Relaxed structures from a DFT study of the gas-phase protolysis Pt(CH3)2(cod) + H2O2 → Pt(CH3)(OOH)(cod) + CH4; cod: 1,5-cyclooctadiene

They can include metastable forms and fragments. Learned potentials proposed many of the starting structures.

A free molecule (9 C, 16 H, 2 O and 1 Pt atoms, singlet), relaxed in ωB97X-D3(BJ):
28
pbc="F F F"
Pt -0.542 0.905 -0.418
C -0.094 2.837 -0.911
H -0.675 3.115 -1.803
H -0.408 3.494 -0.082
H 0.978 3.006 -1.106
C 1.188 0.791 0.78
H 1.526 1.814 0.975
C 1.479 0.257 -0.494
H 1.997 0.924 -1.191
C 1.629 -1.231 -0.79
H 2.029 -1.744 0.097
H 2.389 -1.359 -1.575
C 0.317 -1.887 -1.259
H 0.206 -1.73 -2.343
H 0.357 -2.981 -1.109
C -0.922 -1.321 -0.598
H -1.839 -1.331 -1.196
C -1.055 -1.005 0.736
H -2.065 -0.764 1.082
C 0.008 -1.246 1.793
H -0.49 -1.515 2.737
H 0.615 -2.119 1.514
C 0.9 -0.013 2.032
H 1.848 -0.311 2.515
H 0.394 0.663 2.74
O -2.362 1.43 -0.979
O -3.332 0.391 -0.726
H -4.076 0.927 -0.42

The reactants' complex (10 C, 20 H, 2 O and 1 Pt atoms, singlet), relaxed in ωB97X-D3(BJ):
33
pbc="F F F"
Pt -0.28 0.068 -0.887
C 0.978 0.408 -2.48
H 2.043 0.305 -2.206
H 0.836 1.394 -2.95
H 0.758 -0.349 -3.254
C -1.701 1.111 -1.948
H -1.743 0.758 -2.991
H -2.709 1.011 -1.51
H -1.459 2.187 -1.986
C -1.725 -0.844 0.563
H -2.645 -0.913 -0.026
C -1.363 0.411 1.024
H -2.033 1.246 0.791
C -0.317 0.709 2.076
H -0.765 0.61 3.081
H -0.034 1.766 1.964
C 0.954 -0.158 1.977
H 0.836 -1.094 2.541
H 1.78 0.387 2.457
C 1.367 -0.476 0.55
H 2.215 0.099 0.166
C 0.991 -1.604 -0.158
H 1.592 -1.869 -1.034
C 0.037 -2.682 0.312
H 0.583 -3.435 0.909
H -0.326 -3.208 -0.585
C -1.175 -2.154 1.104
H -0.923 -2.036 2.167
H -1.973 -2.911 1.069
O 0.839 3.113 -0.155
H 0.517 2.263 -0.527
O 2.139 2.747 0.312
H 2.705 3.14 -0.37
